Calculated properties

## amorphous mixed oxide of indium, gallium and zinc in the atomic proportions 4:1:1, O atom (bonded to 1 In and 2 Zn; to 2 In and 2 Zn without the defect; 3.46 Å from the defect) at an O vacancy (charge +2; the missing O was bonded to 4 In; nearest metals In at 2.0 Å, In at 2.3 Å, In at 2.5 Å, In at 2.6 Å and In at 3.1 Å)
r2SCAN results
remark: such values missed their lab check; a learned potential made the glass; includes a lasting rearrangement of the glass
quadrupole coupling C_Q of ¹⁷O: 4.80 MHz
field-gradient asymmetry η: 0.48